| formula | symmetry | case | method | remark | total spin magnetic moment of the cell [μ_B] | max. atomic spin moment ms [μ_B] |
|---|---|---|---|---|---|---|
| wolframite-type NiMoO4 | P2/c | Ir substituting for Ni, 1 in 4 | DFT (PBEsol) | not the ground state | 5 | 1.345 |
| Mg3Cd3S4Te2 | P3m1 | Sb substituting for Te (next to 3 Cd and 1 Mg), 1 in 8 | TASK | doubtful: the moment doesn't fit the electron count, so bands are partly filled on this k-mesh | 0.776 | 0.207 |
| wurtzite ZnSe | P63mc | zirconium incorporated on the zinc sublattice (ZrZn), substitution level 1/24 | r2SCAN meta-GGA | doubtful: the moment doesn't fit the electron count, so bands are partly filled on this k-mesh | 1.75 | 1.002 |
| AlIn6As2Sb5 | Cm | neutral indium vacancy defect (VIn) (site 4 of 6), periodic cell with 42 atoms | r2SCAN meta-GGA | - | 1.022 | 0.331 |